Computed values

Bi4CdMgBa4 in Cm, no. 8
functional: vdW-DF-cx
remark: doubtful: it includes the strain energy of another functional's geometry
formation energy referenced to the Cmc21 phases of Ba2MgBi2 and Ba2CdBi2: 0.137 meV per atom